{"compound": "trigonal GaSrGe2", "space_group": "P-3m1", "system": "neutral Ga-site vacancy", "method": "r²SCAN+rVV10", "total magnetic moment change ΔM upon vacancy formation [μ_B]": 0.00}
{"compound": "orthorhombic Ni3Dy2Si5", "space_group": "Ibam", "system": "neutral Ni-site vacancy", "method": "DFT (r2SCAN)", "remark": "4f moments left out", "total magnetic moment change ΔM upon vacancy formation [μ_B]": 0.00}
{"compound": "monoclinic FeAsO4", "space_group": "P21/c", "system": "neutral O-site vacancy", "method": "r²SCAN+U", "total magnetic moment change ΔM upon vacancy formation [μ_B]": 0.00}
{"compound": "Th3Pd2Si4", "space_group": "C2/m", "system": "neutral Th vacancy", "method": "DFT (r2SCAN)", "total magnetic moment change ΔM upon vacancy formation [μ_B]": 0.00}
{"compound": "rhombohedral IrNi3Ho2", "space_group": "R-3m", "system": "neutral Ni-site vacancy", "method": "DFT (r2SCAN)", "remark": "4f moments left out", "total magnetic moment change ΔM upon vacancy formation [μ_B]": 0.00}
{"compound": "MgZnSi2Sb4", "space_group": "I-4", "system": "neutral Si vacancy", "method": "DFT (r2SCAN)", "total magnetic moment change ΔM upon vacancy formation [μ_B]": 0.00}
{"compound": "rhombohedral BiNaF6", "space_group": "R-3", "system": "neutral Bi-site vacancy", "method": "r²SCAN+rVV10", "total magnetic moment change ΔM upon vacancy formation [μ_B]": 1}
{"compound": "orthorhombic ordered CuGa0.5Al0.5Se2", "space_group": "P2221", "system": "neutral Se-site vacancy", "method": "DFT (r2SCAN)", "total magnetic moment change ΔM upon vacancy formation [μ_B]": 0.00}
{"compound": "rhombohedral Hf4BaS8", "space_group": "R-3m", "system": "neutral S-site vacancy", "method": "r²SCAN+rVV10", "total magnetic moment change ΔM upon vacancy formation [μ_B]": 0.00}
{"compound": "monoclinic NaSbBr4", "space_group": "C2/c", "system": "neutral Br-site vacancy", "method": "r²SCAN+rVV10", "total magnetic moment change ΔM upon vacancy formation [μ_B]": 1}
{"compound": "monoclinic Co(HCO2)2·2H2O", "space_group": "P21/c", "system": "neutral O-site vacancy", "method": "r²SCAN+U", "total magnetic moment change ΔM upon vacancy formation [μ_B]": 0.00}
{"compound": "β′-MoO3", "system": "neutral Mo-site vacancy", "method": "r²SCAN+U", "total magnetic moment change ΔM upon vacancy formation [μ_B]": 2}
{"compound": "orthorhombic InCdIr", "space_group": "Pmmm", "system": "neutral In-site vacancy", "method": "DFT (r2SCAN)", "total magnetic moment change ΔM upon vacancy formation [μ_B]": 0.00}
{"compound": "trigonal PdO2", "space_group": "P-3m1", "system": "neutral O-site vacancy", "method": "DFT (r2SCAN)", "total magnetic moment change ΔM upon vacancy formation [μ_B]": 0.00}
{"compound": "wurtzstannite CdCu2GeS4", "system": "neutral S-site vacancy", "method": "r²SCAN+rVV10", "total magnetic moment change ΔM upon vacancy formation [μ_B]": 0.00}
{"compound": "rhombohedral Ca3TeO6", "space_group": "R-3", "system": "neutral O-site vacancy", "method": "DFT (r2SCAN)", "total magnetic moment change ΔM upon vacancy formation [μ_B]": 0.00}